Calculated properties

Q: What does hybrid DFT (HSE06) give for the point defect Sb_B in cubic BAs (q = +2) (remark: from a small supercell, whose images affect the defect strongly)?
A: The nearest-neighbor Sb–As distance (4 As atoms) is 2.44 Å and the Sb–As bond-stretching stiffness for each of the 4 As atoms closest to Sb is 13.8 eV/Å².